Cl_S (next to 3 Mo) in TiMoS4 in P-6m2 (6.25% Cl-doped) was studied in r2SCAN+D3(BJ), where its a-axis lattice constant equals 3.248 angstrom, its c-axis lattice parameter equals 12.04 angstrom, its ⟨dNN⟩ (dopant site, 3-fold coordination) equals 2.495 angstrom and its relative variation of the volume per atom equals -0.471 %.